Simulation summary

At the r2SCAN+rVV10 level, a freestanding (101)-oriented ZrO2 thin film 8 cation layers thick, cut from the ferroelectric orthorhombic Pca2_1 phase (ε_biaxial = +3%, 1 OH⁻(ads) on P+ and 1 H⁺(ads) on P− per cell of area 39 Å², polar axis ∥ [001]) (remark: not checked against measurements) shows a bulk-referenced out-of-plane strain between cation planes 1 and 2 (labeled from the face with positive bound polarization charge) of -25.1 %, a bulk-referenced out-of-plane strain between cation planes 2 and 3 (labeled from the face with positive bound polarization charge) of 10.9 %, a bulk-referenced out-of-plane strain between cation planes 3 and 4 (labeled from the face with positive bound polarization charge) of -3.5 %, a bulk-referenced out-of-plane strain between cation planes 4 and 5 (labeled from the face with positive bound polarization charge) of 2.2 %, a bulk-referenced out-of-plane strain between cation planes 5 and 6 (labeled from the face with positive bound polarization charge) of -2.6 % and a bulk-referenced out-of-plane strain between cation planes 6 and 7 (labeled from the face with positive bound polarization charge) of 6.3 %.
At the r2SCAN+rVV10 level, a free-standing (201) film of 7 cation layers cut from antipolar orthorhombic (Pbca) HfO2 (indexed on a 10.0 × 5.2 × 5.0 Å cell, bare) (remark: this method missed its lab check) shows a relative change in interlayer spacing from the bulk value for cation layers 1 and 2 (layer 1 at the surface, mean of the two faces) of -4.8 %, a relative change in interlayer spacing from the bulk value for cation layers 2 and 3 (layer 1 at the surface, mean of the two faces) of -1.0 % and a relative change in interlayer spacing from the bulk value for cation layers 3 and 4 (layer 1 at the surface, mean of the two faces) of -0.2 %.